[B3LYP] anti-ReO3-type Na3N: theoretical band gap E_g = 0.0 eV
[HSE06 hybrid DFT] Ca2HgAsP (space group Cmc2_1, orthorhombic): theoretical band gap E_g = 1.1 eV
[an optimally tuned hybrid] Ca2NCl (space group R-3m, rhombohedral): theoretical band gap E_g = 3.9 eV
[r2SCAN+rVV10] Ca3NH (space group P3m1): theoretical band gap E_g = 0.0 eV
[r2SCAN meta-GGA] ReMnB4 (space group P-6m2, hexagonal): theoretical band gap E_g = 0.0 eV
[HSE06 hybrid DFT] ScOCl (space group R-3m, rhombohedral): theoretical band gap E_g = 5.1 eV
[r2SCAN+D4] SeOCl2 (space group Pnma, orthorhombic): theoretical band gap E_g = 3.6 eV
[optB86b-vdW] Sr2LaN2 (space group P-3m1, trigonal): theoretical band gap E_g = 0.0 eV